amorphous indium gallium oxide with an atomic In:Ga ratio of 1:5, Ga atom (bonded to 4 O; to 5 O without the defect; 3.46 Å from the defect) at an O vacancy holding two H (charge 0; as two H on metals; the missing O was bonded to 1 In and 3 Ga; nearest metals Ga at 2.1 Å, Ga at 2.1 Å, In at 2.3 Å, Ga at 2.8 Å and In at 3.5 Å) by DFT (r2SCAN) (remark: such values missed their lab check; a learned potential made the glass) -> quadrupole coupling C_Q of ⁷¹Ga -26.1 MHz, field-gradient asymmetry η 0.35